- CsCoFeO₄ (No. 82): HSE06 cell volume per atom 19.9 Å³ per atom
- CuMn2Cl6 (C2/m): PBE calculated bandgap 0.00 eV
- NaMnCrF₆ (No. 146): PBE ΔH_f -2.58 eV atom⁻¹
- Li₂Ag₄O₃ (No. 12): PBEsol net spin moment 0.00 Bohr magnetons per atom
- Sc₃ZrAl₂Si₄ (No. 38): r2SCAN cell volume per atom 17.2 Å³ per atom
- RaSr₂Cl₆ (No. 71): DD-r²SCANH with spin-orbit coupling calculated bandgap 8.31 eV
- LaYPd₆ (No. 123): r2SCAN ΔH_f -0.85 eV atom⁻¹
- Y2Se3 (C2/m): HSE06 cell volume per atom 28.9 Å³ per atom
- strontium hydroxyfluoride (No. 8): DD-r²SCANH with spin-orbit coupling calculated bandgap 9.49 eV
- TiI₂F₂ (No. 146): r²SCAN+rVV10 ΔH_f -2.27 eV atom⁻¹
- RbCuC₂ (No. 131): DD-r²SCANH with spin-orbit coupling difference between the lowest direct and fundamental band gaps (E_dir − E_g) in DD-r2SCANH 0.00 eV
- K₂MgSnSe₄ (No. 121): HSEsol net spin moment 0.00 Bohr magnetons per atom